First-principles data

r²SCAN+rVV10 gives TaS2 (P3m1, #156) a ΔHf of -1.2 eV/atom. When TaS2 (phase not stated) is measured, the formation enthalpy is -354 kJ/mol, or -1.223 eV/atom (298.15 K).
HSE06 predicts that CaPbBr4 (P21/c) has a calculated bandgap energy of 4.0 eV.
r²SCAN, averaged at 300 K gives CsBiMo2O8 (Pccm, #49) a mean hole effective mass mh* of 0.96 m_0.
PET-MAD, in a cluster expansion on structures that the potential relaxed and DFT didn't gives PdPt2S6 (P3m1) (pair: Pd Pt) an antisite fraction at 1000 K from an MLIP-based cluster expansion of 66.7 % and a cluster-expansion ordering energy based on a machine-learned interatomic potential of -8 meV atom⁻¹.